First-principles data

Si vacancy near the interface of pseudomorphic Si$_{0.75}$Ge$_{0.25}$ on Si(001), 4.8 Å from interface 1 into the Si, bonded to 4 Si atoms
functional: TASK
remark: one site in one model; one charge is only metastable; the same calculation in HSE06 missed its lab check
(+2/+1) charge transition level above the VBM of Si$_{0.75}$Ge$_{0.25}$: -0.31 eV
(+1/0) charge transition level above the VBM of Si$_{0.75}$Ge$_{0.25}$: -0.26 eV

V_O near the SiO$_{2}$/Si$_{0.75}$Ge$_{0.25}$(110) interface, Si$_{0.75}$Ge$_{0.25}$ strained to Si, 4.7 Å deep in the a-SiO$_{2}$ layer measured from interface 2, bonded to 2 Si
functional: TASK
remark: one site in one model; one charge is only metastable; the same calculation in HSE06 missed its lab check
(+2/+1) charge transition level above the VBM of Si$_{0.75}$Ge$_{0.25}$: -0.01 eV
(+2/0) charge transition level above the VBM of Si$_{0.75}$Ge$_{0.25}$: -1.58 eV
(+1/0) charge transition level above the VBM of Si$_{0.75}$Ge$_{0.25}$: -3.15 eV